| formula | case | method | remark | isotropic ⁷³Ge hyperfine coupling a [MHz] | axial ⁷³Ge hyperfine coupling b (A∥ = a + 2b) [MHz] |
|---|---|---|---|---|---|
| zinc-blende SiGe | N on the Si site, an ordered alloy, charge 0, spin 1/2, about Td symmetry, nucleus: Ge with 4 Si at 2.40 to 2.43 Å, 4.1 Å from the atom with the most spin, mean of 12 alike | DD-PBE0 on HSE06 geometries | the isotropic part lacks core polarization | -9.51 | -0.46 |